Simulation summary

compound, system, functional, remark, "surface energy (mean of both faces, relative to the crystal and free H2O at 0 K) [J m⁻²]", relative energy ΔE taking the bulk m-phase (P21/c) and isolated H₂O at 0 K as zero [meV per cation], energy of the uncleaved crystal above the bulk monoclinic phase (space group P21/c) [meV per cation]
a free-standing (001) film of 8 cation layers cut from polar orthorhombic (Pca21) ZrO2, "polar axis c, with 2 H2O taken up on each face and 1 × (H⁺ taken off on the positive face and H⁺ added on the negative face) per 27 Å² cell", PBEsol on r2SCAN+rVV10 geometries, not checked against measurements, -0.29, -7.6, 52.3